- rhombohedral SrMg2YAu4 (R-3m): r²SCAN lattice constant a 4.678 Å, lattice constant c 28.84 Å
- monoclinic Sn2As2STe4 (C2/m): rev-vdW-DF2 lattice constant a 7.243 Å, lattice constant b 4.177 Å, lattice constant c 16.77 Å, density 6.084 g/cm³, mean distance to the nearest neighbour 2.916 Å, mean distance from As to its 6 nearest neighbours 2.948 Å
- cubic V6PdSb (Pm-3), Au at the Pd position, 1/4 substitution: GGA-PBEsol lattice constant a 4.826 Å, mean distance from the doped site to its 12 nearest neighbours 2.707 Å, change in volume per atom 0.390 %
- tetragonal ordered ScSe0.8S0.2 (I4/m), Te at the Se position, 1/12 substitution: r²SCAN lattice constant a 8.634 Å, lattice constant c 5.433 Å, mean distance from the doped site to its 6 nearest neighbours 2.890 Å, change in volume per atom 1.708 %
- hexagonal Mn3Sn (P63/mmc): GGA-PBEsol lattice constant a 5.367 Å, lattice constant c 4.247 Å
- tetragonal CuGa2AsSe2 (I-4m2), Ge at the As position, 1/9 substitution: r²SCAN lattice constant a 3.966 Å, lattice constant c 16.93 Å, mean distance from the doped site to its 4 nearest neighbours 2.382 Å, change in volume per atom 0.138 %
- orthorhombic ordered In0.25Al0.75As0.5Sb0.5 (Cmm2): r²SCAN lattice constant a 8.496 Å, lattice constant b 8.537 Å, lattice constant c 6.030 Å
- monoclinic Ba4Ag2O (P21/m): r²SCAN lattice constant a 7.766 Å, lattice constant b 8.071 Å, lattice constant c 9.289 Å, density 4.658 g/cm³, mean distance to the nearest neighbour 2.763 Å, β of the conventional cell 107.0 °